We ran r²SCAN on a (10-10)-oriented surface of LiCaP (P-62m) (18.0 Å thick film) and found that its ionisation energy is 2.95 eV.
We ran PET-OMAD-S (machine-learned potential) on a (100)-oriented surface of Mo3B2 (P4/mbm) (6.0 Å thick film) and found that its surface formation energy is 3.39 J m-2.
We ran LDA on a (100)-oriented surface of rutile-type SiO2 (8.4 Å thick film) and found that its electron affinity (EA) is 4.19 eV. Experiment gives SiO2 (phase not stated) an electron affinity of 0.9 eV.
When a (010)-oriented surface of AlNbO4 (Pbcn) (11.3 Å thick film) is calculated with r²SCAN, the electron affinity (EA) is 3.92 eV.
We ran rev-vdW-DF2 on a two-dimensional crystal of Sn2PtS2Se4 (Cm) (2L) (remark: doubtful) and found that its electron affinity (EA) is 5.12 eV.
We ran SevenNet-0+D3(BJ) (machine-learned potential) on a (100)-oriented surface of HInO2 (Pmn2_1) (8.1 Å thick film) and found that its surface formation energy is 1.40 J m-2.
We ran WC on Mg2Si (Fm-3m) and found that its bulk modulus is 59 GPa. Experiment gives it a bulk modulus of 55 GPa (Voigt average from measured stiffnesses).
We ran MS2 on the (11-20) surface of hcp Fe (P63/mmc) (7.3 Å film) (remark: doubtful: it includes the strain energy of another functional's geometry) and found that its surface formation energy is 4.23 J m-2. When Fe (α (bcc), Im-3m) is measured, the mean surface energy is 2.2 J/m².